Ir2BeB2 (I4/mmm); r²SCAN+rVV10; formation enthalpy: -0.1 eV per atom
hexagonal NbMnSi (P-62m, no. 189); r²SCAN; formation enthalpy: -0.6 eV per atom
orthorhombic Na2WSe4 (Pnma, no. 62); r²SCAN+rVV10; formation enthalpy: -0.8 eV per atom
PdPt3S4 (Cmmm); r²SCAN; formation enthalpy: -0.5 eV per atom
tetragonal Y2Rh3PdPb2 (P-4m2, no. 115); r²SCAN; formation enthalpy: -0.6 eV per atom
LaNi2Si2 (I4/mmm); r²SCAN; formation enthalpy: -0.8 eV per atom
hexagonal LiRa3Au (P-6m2, no. 187); r²SCAN; formation enthalpy: -0.3 eV per atom
rhombohedral AgCd2NbF6 (R-3, no. 148); vdW-DF3-opt2; formation enthalpy: -2.2 eV per atom